Computed values

According to LAK on r²SCAN geometries, an O atom (bonded to 2 In and 1 Ga; 2.68 Å from the defect) at an O vacancy holding two H (charge +2; as one H on metal and a hydroxyl; the missing O was bonded to 1 In, 1 Ga and 1 Zn; nearest metals Zn at 1.9 Å, In at 2.1 Å, Ga at 2.7 Å, Zn at 3.4 Å and Zn at 3.4 Å) in reduced-density amorphous InGaZnO₄ (ρ = 5.53 g cm⁻³) (remark: such values missed their lab check; a learned potential made the glass) has a quadrupole coupling C_Q of ¹⁷O of 5.14 MHz.